Computed values

* rhombohedral LaAlO3 (space group R-3c), Er on Al's site: DD-RSH-CAM zero-phonon line energy E_ZPL for capture of an electron by the defect with charge +1 5.32 eV, dFC (electron capture, initial charge state +1) 1.45 eV, average vibrational quantum for electron capture by a centre of charge +1 63 meV, lower limit on the Huang–Rhys factor for electron capture by a center of charge +1 23.2, classical barrier height Eb for radiationless electron capture at defect charge +1 2.57 eV, free-to-bound emission peak (radiative electron capture, initial q = +1) 3.86 eV
* W self-adatom on W(110) with 25 at.% Ag in the outermost layer: transition-state theory on PBEsol (remark: not checked against measurements; the added element's arrangement is assumed; the prefactor is assumed, and may be tenfold off) per-path rate constant for adatom exchange with a surface atom at 25 °C 6.5e-21 s⁻¹, per-path rate constant for adatom exchange with a surface atom at 100 °C 3.5e-14 s⁻¹, per-path rate constant for adatom exchange with a surface atom at 250 °C 1.7e-06 s⁻¹, per-path rate constant for adatom exchange with a surface atom at 400 °C 0.035 s⁻¹
* non-crystalline Ga-Zn oxide of metal composition Ga:Zn = 1:1, Zn atom (bonded to 4 O; 3.06 Å from the defect) at an O vacancy with one H 2.2 Å away (charge -1; as H on metal; the missing O was bonded to 1 Ga and 3 Zn; the metals nearest to the vacant site are Zn at 1.5 Å, Zn at 1.9 Å, Zn at 2.1 Å, Ga at 2.3 Å and Ga at 3.4 Å): LAK on r2SCAN geometries (remark: such values missed their lab check; a learned potential made the glass; the structure isn't a minimum in HSE06; metals trap two of the electrons; the sign means little, as η is near 1) ⁶⁷Zn NQCC (C_Q) 21.6 MHz
* amorphous In-Zn oxide (In:Zn = 1:2), Zn atom (with a share of the trapped electrons; neighbours O at 2.00, 2.08 and 2.24 Å; nearest metal Zn at 2.44 Å; 1.53 Å from the defect) at an O vacancy (charge 0; the missing O was bonded to 3 Zn; nearest metals Zn at 1.5 Å, Zn at 1.7 Å, Zn at 1.7 Å, Zn at 2.9 Å and Zn at 3.2 Å): DFT (r2SCAN) (remark: not checked against measurements; a learned potential made the glass; with the core hole its sign may differ) initial-state Zn 1s core-level shift (CLS) from the mean Zn binding energy in the defect-free film 1.02 eV, initial-state Zn 1s core-level shift (CLS) from the same atom's binding energy in the pristine structure 0.86 eV
* thermal ALD of PtSi on Si-terminated PtSi(011) (axes b < a < c) from Pt(CH2CHCH2)2, then SiH4, then H2, doses: 10 Pa for 2 s then 100 Pa for 10 s then 100 Pa for 10 s, with 5 s purges: a mean-field microkinetic model on r2SCAN+rVV10//rev-vdW-DF2 (worse than guessing on published processes) (remark: this model missed its lab check; growth from the precursor alone may be false; the model has no sink for the precursor's carbon, so any that stays limits growth; no sign that the precursor is stable; saturation is unsure, as dense layers rebuild the surface; the window has gaps; near this end, the cycles swing, perhaps falsely, and their mean is taken) T_max of the ALD window (temperature scan from 50 to 400 °C) 250 °C
* non-crystalline InGaZnO4 formed by cooling at 3 kelvin per picosecond, O atom (bonded to 2 In and 1 Ga at 1.81 to 2.17 Å), defect-free, melt-quenched sample 6: DFT (r2SCAN) (remark: such values missed their lab check; a learned potential made the glass) ¹⁷O quadrupole coupling constant (C_Q) 4.01 MHz, asymmetry parameter of the nuclear quadrupole interaction 0.14
* 4H-SiC (space group P63mc), As on Si's site next to interstitial C, in its lowest form at each charge: DFT (r2SCAN) (remark: not checked against measurements) relaxation volume in charge state 0 14.1 Å^3, rate of change of formation energy with (001) in-plane biaxial tensile strain at charge 0 -474 meV/%, dE_f/dε for uniaxial stress ∥ [100] (ε > 0 in tension, q = 0, min. over orientations) -265 meV/%, maximum ∂E_form/∂ε over orientations, uniaxial tension along [100] with lateral relaxation, charge state 0 -40 meV/%
* non-crystalline Ga-Zn oxide of metal composition Ga:Zn = 2:1, O atom (bonded to 3 Ga; 3.23 Å from the defect) at an O vacancy (charge +2; the missing O was bonded to 3 Ga; nearest metals Ga at 1.7 Å, Ga at 1.9 Å, Ga at 2.5 Å, Ga at 3.3 Å and Zn at 3.3 Å): LAK on r2SCAN geometries (remark: such values missed their lab check; a learned potential made the glass; includes a lasting rearrangement of the glass) ¹⁷O quadrupole coupling constant (C_Q) 4.71 MHz
* hexagonal La2O3 (space group P-3m1), Fe on La's site, net spin 6 μB at charge +1 and 5 μB at charge 0: DD-r2SCAN + one-dimensional multiphonon theory with HSE06 coupling (remark: the host also self-traps holes; from an extrapolated curve; such values missed their lab check badly, and real capture can be far faster) direct NMP hole capture cross section, 300 K, charge state 0 5.8e-15 cm²
* CH_Se in free-standing monolayer 1T-SnSe2: rev-vdW-DF2 (remark: one charge is never the lowest in HSE06 (negative U); such values missed their lab check) (+/0) CTL above the VBM 0.50 eV, (+/0) CTL below the CBM 0.21 eV, vacuum-referenced (+1/0) charge transition level -5.67 eV, (0/-) CTL above the VBM 0.35 eV, (0/-) CTL below the CBM 0.37 eV, vacuum-referenced (0/-1) charge transition level -5.83 eV
* Si-O bond cleavage in Si(OH)F2-OH by H2F3⁻ in aqueous solution, 3 additional explicit water molecules, 1 M etchant, associative mechanism: ωB97M-V/SMD//B3LYP-D4 (remark: this method missed its lab check; the change with temperature is unreliable) effective activation Gibbs energy at 80 °C (maximum rise above the lowest preceding minimum, reactants included) 38.3 kJ mol⁻¹, log10(k_Eyring/s⁻¹) per bond at 80 °C with 1 mol/L etchant 7.2
* clean InP(110), band of the torsion of CH3 bonded to N (mixed with the skeletal bend at N bonded to two C and In; skeletal bend at In bonded to N and three P; one mode per cell) at the reacting site after the step SiMe3(NMe2) → SiMe3* + NMe2*, in-plane cell area of 1.5 nm²: r2SCAN+rVV10 (remark: not checked against measurements; the product may have lower forms) out-of-plane IR intensity per cell 2.4 km/mol
* amorphous In-Ga-Zn oxide (In:Ga:Zn = 1:3:6), O atom (neighbours Ga at 1.90 Å (which has 4 O), Zn at 2.02 Å (4 O), In at 2.10 Å (5 O), Zn at 2.41 Å (5 O); 2.47 Å from the defect) at an O vacancy (charge 0; the missing O was bonded to 1 In, 1 Ga and 2 Zn; nearest metals Zn at 1.6 Å, Zn at 1.7 Å, In at 2.2 Å, Ga at 2.4 Å and Zn at 2.8 Å), 1 eV broadening, energy scale calibrated to ZnO's measured peak: r2SCAN with a full core hole (remark: such values missed their lab check; a learned potential made the glass) O K-edge absorption onset at a cross section of 0.25 Mb 531.46 eV, O K-edge XAS centroid (528–548 eV) 538.52 eV, energy position of peak 1 of 2 in the O K-edge X-ray absorption near-edge structure 533.8 eV, O K-edge absorption peak energy (2nd of 2 peaks) 539.9 eV
* a-InGaZnO (In:Ga:Zn = 2:1:3), In atom (neighbours O at 2.06, 2.09, 2.12, 2.19 and 2.44 Å; nearest metal Ga at 3.40 Å; 2.34 Å from the defect) at an O vacancy (charge +2; the missing O was bonded to 2 In and 2 Zn; nearest metals In at 2.3 Å, In at 2.6 Å, Zn at 2.7 Å, Zn at 3.0 Å and Zn at 3.1 Å): r2SCAN ΔSCF (remark: not checked against measurements; a learned potential made the glass; without the cell's charged background, about 0.2 eV higher per unit of positive charge) ΔBE(In 3d) relative to the In mean in the defect-free film 0.29 eV
* monoclinic ZrO2 (space group P21/c), La on Zr's site next to Y on Zr's site, charge -1, spin 1/2, about C1 symmetry, nucleus: Zr with 7 O at 2.04 to 2.34 Å, 4.02 Å from the atom with the most spin: r2SCAN on HSE06 geometries (remark: this charge is never the stable one; the isotropic part lacks core polarization; in a test radical the isotropic part was over 25% off the all-electron value) b(⁹¹Zr) (axial hf coupling, A∥ = a + 2b) -3.99 MHz
* bare Si(111), with adatoms and rest atoms (2×2), Cl atom (bonded to Si of the surface) of reacted BCl3 (split into BCl2 (on Si) and Cl (on Si)), at a coverage of 0.65/nm²: r2SCAN on r2SCAN+rVV10 geometries (remark: the real surface's full reconstruction is left out; other products may be lower) Bader atomic charge q(Cl) in the electronic ground state -0.75 e, Cl Bader charge (core-hole state, incl. hole charge) -0.03 e, Bader electron gain ΔN of the adsorbate in response to core ionization (overestimates the transferred charge) 0.27
* Mo(100) slab with a single H-for-Mo substitution at 3.0 Å depth, H at the side of the vacancy, vacancy formation included: BEEF-vdW on rescaled rev-vdW-DF2 geometries (remark: the same calculation in rev-vdW-DF2 missed its lab check on pure metals) energy to substitute H for Mo, with H from ½ H2(g) and Mo returned to Mo(s) 2.45 eV, segregation energy relative to the equivalent site 4.6 Å below the surface (negative if this site is favored) -0.67 eV
* oxidative attack of aqueous H2O2, together with NH3, on the Ge–Si bond of the SiGe model cluster Ge(SiH3)3-SiH3, +3 explicit H2O, [etchant] = 1 mol/L, preassociated, alternative to the lowest path, stepwise oxidation: PBE0-D3(BJ)/SMD//B3LYP-D4 (remark: this method missed its lab check; ωB97M-V's barriers for Ge and SiGe are far above those from measured etch rates) effective activation Gibbs energy at 25 °C (maximum rise above the lowest preceding minimum, reactants included) 63.7 kJ mol⁻¹
* non-crystalline Al2O3 layer over a non-crystalline InGa3Zn2O8 underlayer, Zn atom (bonded to 4 O at 1.89 to 2.02 Å; 2.6 Å from the defect's centre; 5.6 Å into the amorphous InGa3Zn2O8 from the interface) at an O vacancy (charge +2; 6.5 Å into the amorphous InGa3Zn2O8 from the interface) in a stack: PBEsol ΔSCF on HSE06 geometries (remark: atoms' shifts narrowly missed their lab check; one small model of the interface; includes a wider rearrangement of the stack; atoms move off their sites) Zn 2p BE shift (reference: mean peak position inside the amorphous InGa3Zn2O8, defect absent) 1.01 eV, initial-state (IS) core-level shift ΔEIS of Zn 2p, with the mean binding energy inside the defect-free amorphous InGa3Zn2O8 taken as zero 1.08 eV, final-state shift ΔEFS(Zn 2p) vs. the mean line inside a-InGa3Zn2O8 without the defect -0.07 eV
* antipolar orthorhombic (Pbca) Hf0.5Zr0.5O2 with Al on 6.25% of the cation sites and Ta on 6.25% of the cation sites, clamped to the polar phase's (001) plane at 0% biaxial strain, in its own lowest orientation, one quasi-random Hf14Zr14Al2Ta2O64 cell: r2SCAN+rVV10 effective coordination number of tantalum 6.7, average first-shell bond length of Ta 2.046 angstrom, effective coordination number of oxygen 3.4, average first-shell bond length of O 2.119 angstrom
* near-interfacial C-site Si in the SiO2/4H-SiC(1-100) system, on the 4H-SiC side, 2.1 Å from interface 2, site with 4 Si nearest neighbors: hybrid DFT (HSE06) (remark: one site in one model; includes a wider rearrangement of the stack; its depth differs with its charge; this method missed its lab check) thermodynamic transition level ε(+2/0) relative to the 4H-SiC valence band maximum 0.77 eV, +2/0 transition level below the CBM of 4H-SiC 2.36 eV, (+2/0) charge transition level above the VBM of amorphous SiO2 3.27 eV, (+2/0) charge transition level below the CBM of amorphous SiO2 4.20 eV
* hydroxylated beta-Ga2O3 (010) surface with 5.8 terminal and 5.8 bridging OH groups per square nanometre, reaction O-H* + Ta(NMe2)5 → O-Ta(NMe2)4* + HNMe2 (first ligand exchange), A = 1.37 nm² per surface cell: RPBE//r2SCAN+rVV10 (remark: not checked against measurements; other bonds change too) ΔE_rxn from the separated reactants to the separated products 0.92 eV, reaction energy from separated reactants to adsorbed products, before desorption 1.16 eV, energy cost of desorbing the gaseous product from the surface -0.24 eV
* amorphous In-Ga-Zn oxide (In:Ga:Zn = 1:1:2), Ga atom (bonded to 4 O at 1.81 to 1.88 Å), defect-free, quenched sample 8: HSE06 on r2SCAN geometries (remark: such values missed their lab check; a learned potential made the glass) ⁷¹Ga NMR quadrupolar coupling parameter C_Q -12.7 MHz
* monoclinic-phase (001) HfO2 on top of a-SiO2, O atom (bonded to 1 Si at 1.59 Å and 1 Hf at 1.96 Å with an angle of 154°; 3.2 Å from the defect's centre; 1.5 Å into the amorphous SiO2 from the interface) at an O vacancy with added 2 H (charge 0; 1.2 Å into the monoclinic HfO2 from the interface) in a stack: hybrid DFT (HSE06) (remark: one small model of the interface) ground-state intrinsic atomic orbital (IAO) charge on the oxygen atom -0.82 e
* germanium-I, complex formed by In on a lattice site and N on a lattice site, ground-state structure at each charge state q: DD-r2SCAN (0/-) CTL above the VBM 0.45 eV, dε(0/-1)/dP, referenced to the VBM 26 meV/GPa, pressure coefficient of the depth of the (0/-1) charge transition level below the conduction band edge 23 meV/GPa
* dimerized Si0.5Ge0.5(100)-(2×1) with all dimer atoms singly capped by chlorine, etch step (*Si)GeCl3 + *Si-Cl → *Si-*Si + GeCl4(g), where the two that stay were already bonded before the step (GeCl4 leaving, with a neighbour's Cl; once the site has reacted with 2 HCl), reaction site: Ge, initial bonds to Cl: 2.15, 2.15 and 2.15 Å, to Si: 2.43 Å, bond broken: 2.43 Å, cell area: 1.22 nm²: r2SCAN+rVV10 (remark: includes the strain of a crowded layer; one random arrangement of the alloy) dipole change Δμ per cell along the outward surface normal (TS minus starting surface) 0.43 e Å, Hirshfeld charge on the reacting Ge atom at the transition state 0.40 e, Hirshfeld charge on the reacting Cl atom at the transition state 0.03 e
* Ag on Ti's site in amorphous TiSi, mean over sites: PBEsol on r2SCAN geometries (remark: not checked against measurements; a learned potential made the glass; some hops differ from the host atom's; only 2 sites gave a value; sites were chosen for an easy hop of the host's atom) attractive interaction energy with a neighbouring Ti vacancy (negative if repulsive) 0.25 eV
* gaseous NH2F, name: fluoroamine: binary-encounter-Bethe (BEB) theory on Hartree-Fock orbitals with an ωB97M-V threshold (remark: this method missed its lab check) total electron ionization (EI) cross-section maximum 3.55 Å²
* bixbyite In2O3 (space group Ia-3), Ga on In's site next to Mg on In's site, charge 0, spin 1/2, on the In site with 6 O at a mean 2.18 Å and the In site with 6 O at a mean 2.19 Å, about C1 symmetry, nucleus: In with 6 O at 2.11 to 2.33 Å, 2.33 Å from the atom with the most spin: DD-PBE0 on HSE06 geometries (remark: a lower, rearranged state exists) quadrupolar coupling constant CQ of ¹¹⁵In 193 MHz, spin density integrated over the atom's Voronoi cell -0.005 electrons
* amorphous In-Ga-Zn oxide (In:Ga:Zn = 5:1:3), Zn atom (bonded to 5 O; to 4 O without the defect; 2.98 Å from the defect) at an O vacancy with one H 3.7 Å away (charge +1; as H on metal; the missing O was bonded to 3 In and 1 Zn; the metals nearest to the vacant site are Zn at 1.6 Å, In at 2.1 Å, In at 2.6 Å, Zn at 3.0 Å and In at 3.0 Å): HSE06 on r2SCAN geometries (remark: such values missed their lab check; a learned potential made the glass) ⁶⁷Zn NQCC (C_Q) 16.8 MHz
* NbC (space group Fm-3m), in tension along [100], other stresses relaxed: DFT (r2SCAN) (remark: past the first instability in r2SCAN) lateral strain in the [010] direction at 7.5% elongation -1.1 %, lateral strain in the [010] direction at 10% elongation -1.4 %, lateral strain in the [010] direction at 12.5% elongation -1.6 %, lateral strain in the [010] direction at 15% elongation -1.9 %, lateral strain in the [010] direction at 17.5% elongation -2.2 %, lateral strain in the [010] direction at 20% elongation -2.4 %
* cubic gallium phosphide (GaP) (space group F-43m, #216), struck Ga lattice atom, E_recoil = 13.1 eV, single run, T = 0 K, N = 144 atoms, CN = 4 (P), PKA direction [-1 1 0.2], 43° off the PKA→P bond vector, impact parameter b = 0.5 Å to Ga 3.8 Å ahead: RPBE on r2SCAN geometries (remark: not checked against measurements) stored energy of the relaxed damage 5.65 eV